Simulation summary

r2SCAN meta-GGA predicts that orthorhombic LaHf₄N₆ (lanthanum hafnium nitride) in Cmcm has a density of 10.96 g/cm³, a ΔE vs. competing phases of -22 meV per atom, a cohesive energy per atom of 7.20 eV atom⁻¹ and an electronic density of states at the Fermi level N(E_F) of 0.10 per eV per atom.

r2SCAN meta-GGA predicts that hexagonal CeZnGe (cerium zinc germanide) in P6₃/mmc has a density of 6.91 g/cm³, a ΔE vs. competing phases of -79 meV per atom, a cohesive energy per atom of 3.85 eV atom⁻¹ and an electronic density of states at the Fermi level N(E_F) of 0.28 per eV per atom.

r2SCAN meta-GGA gives CrB-type NdPt a density of 11.69 g/cm³, a ΔE vs. competing phases of 6 meV per atom and an electronic density of states at the Fermi level N(E_F) of 0.64 per eV per atom.

r2SCAN meta-GGA predicts that B2 GdZn has a density of 8.03 g/cm³, a ΔE vs. competing phases of -13 meV per atom, a cohesive energy per atom of 3.09 eV atom⁻¹ and an electronic density of states at the Fermi level N(E_F) of 0.62 per eV per atom. Measurements on it find a density of 7.923 g/cm³ (CsCl type, powder, 302 K, X-ray diffraction).